Simulation summary

PBEsol predicts that Rb2KAsF6 in Fm-3m has a V/N of 18.7 Å^3/atom.